First-principles data

HSE06 hybrid DFT run on boron nitride in No. 216, copper-on-boron substitution, charge -1, spin 1/2, about Cs symmetry, nucleus: B with 4 N at 1.49 to 1.58 Å, 2.6 Å from the atom with the most spin (remark: in a test radical the isotropic part was over 25% off the all-electron value) finished: isotropic ¹¹B hyperfine coupling a = 1.58 MHz, axial ¹¹B hyperfine coupling b (A∥ = a + 2b) = 1.35 MHz